Calculated properties

hybrid DFT (HSE06) gives a Cu–La defect pair (Cuᵢ–La_Hf) in monoclinic HfO₂ (P2₁/c, No. 14) (most stable geometry for each charge state) (remark: not checked against measurements) a P_min (q = 0), lowest principal value of the elastic dipole tensor Pij (P > 0 for expansion) of 18.7 eV, a middle principal value of the elastic dipole tensor Pij at q = 0 (positive = expands the crystal) of 22.8 eV and a maximum eigenvalue of the elastic dipole tensor Pij for q = 0 (positive = expansive) of 34.1 eV. DD-r²SCAN gives a complex of a vanadium-for-Si substitution and a Ga-for-Si substitution in 4H-CSi (most stable geometry for each charge state) (remark: not checked against measurements) a P_min (q = 0), lowest principal value of the elastic dipole tensor Pij (P > 0 for expansion) of 5.5 eV, a middle principal value of the elastic dipole tensor Pij at q = 0 (positive = expands the crystal) of 10.4 eV and a maximum eigenvalue of the elastic dipole tensor Pij for q = 0 (positive = expansive) of 11.0 eV.